Simulation summary

Task: estimate the PET-MAD-S 1.6 (machine-learned potential) result for rhombohedral B5P3Sb2 [#160] (remark: without LO-TO splitting).
Answer: highest zone-center phonon frequency 803 cm⁻¹